HSE06 on r²SCAN geometries run on amorphous ternary oxide containing gallium and zinc in a mole ratio of 1 to 1, Ga atom (bonded to 4 O; 3.46 Å from the defect) at interstitial H (charge -1; as a hydroxyl; nearest metals Zn at 2.4 Å, Ga at 2.5 Å, Ga at 2.6 Å, Zn at 2.6 Å and Ga at 2.9 Å) (remark: such values missed their lab check; a learned potential made the glass; metals trap two of the electrons) finished: ⁷¹Ga C_Q = -9.5 MHz
LAK on r²SCAN geometries run on amorphous ternary oxide containing indium and zinc in a mole ratio of 1 to 5, O atom (neighbours Zn at 1.91 Å (which has 4 O), Zn at 1.92 Å (4 O), Zn at 1.95 Å (3 O), Zn at 2.01 Å (4 O); 2.63 Å from the defect) at an O vacancy holding one H (charge +1; as H on metal; the missing O was bonded to 4 Zn; nearest metals Zn at 1.9 Å, Zn at 2.0 Å, Zn at 2.0 Å, Zn at 2.6 Å and In at 3.0 Å) (remark: such values missed their lab check; a learned potential made the glass) finished: C_Q(¹⁷O) = 1.17 MHz, electric field gradient asymmetry parameter = 0.43
PBEsol ΔSCF on r²SCAN+rVV10 geometries run on bare InP(110), N atom (bonded to 2 C, and to In of the surface) of intact adsorbed pyridine, coverage 0.68 per nm² (remark: its lab check passed, but had no case like this; less sure, as electrons probably drifted into a level that the hole pulls down) finished: BE(N 1s) relative to E_vac of the surface prior to adsorption (single-line experimental calibration) = 404.68 eV
rev-vdW-DF2 run on the reaction cyclo[CH2CH2CH2CHCH]* → cyclo[CH2CH2CHCHCH]* + H* on Hf/N-terminated HfN(100) (remark: this method missed its lab check) finished: activation energy from the adsorbed reactant = 0.81 eV, transition-state energy relative to the gas-phase reactant = -0.30 eV
RPBE + harmonic transition-state theory on rescaled rev-vdW-DF2 geometries and vibrations run on inward diffusion of F into Si-terminated hexagonal MoSi2(10-11), initial state: most stable surface site, final state: most stable subsurface site down to 2.15 Å, moving atom: the most weakly adsorbed of 4 F per cell (5.6 nm⁻²), others remain adsorbed (remark: not checked against measurements; rough, as the saddle is mainly a motion of other atoms; the saddle leads to a state with another adatom moved) finished: log₁₀ rate constant (s⁻¹) at 200 °C = -42.9, log₁₀ rate constant (s⁻¹) at 300 °C = -33.2, log₁₀ rate constant (s⁻¹) at 400 °C = -26.4
r²SCAN+rVV10//rev-vdW-DF2 run on CH3CH2I* dissociation to C2H5* + I* on O/Ru(0001) with 9.8 O atoms/nm², periodic surface cell of 1.02 square nanometres (remark: not checked against measurements; the layer rearranges into a higher form than its reference, and a lower one may exist) finished: surface reaction energy ΔE, each adsorbate in its own cell = -0.86 eV
r²SCAN molecular dynamics run on Si(110), with one H on each top Si atom, then modified (H replaced by F: 2.4 per nm²), recoil ejection of SiF from the surface, kick along the outward normal to the group SiF as a whole, which has 3 Si-Si bonds to the surface and whose Si lies 1.31 Å below the highest atom, 1.25 nm² cell at 0 K, one trajectory after a recoil of 10.07 eV finished: height gain of the SiF after 92.09 fs = 3.51 Å, height gain of the SiF after 119.09 fs = 4.01 Å
r²SCAN+rVV10 run on Pt(111) clean surface, reaction NMe2* + H* → HNMe2 (ligand's removal by adsorbed hydrogen; following HNMe2 → NMe2* + H*), 1.07 nm² simulation cell (remark: not checked against measurements; its electronic state is in doubt) finished: reaction energy ΔEr to the isolated products = 1.05 eV, surface reaction energy excluding product desorption = -0.65 eV, product desorption energy = 1.70 eV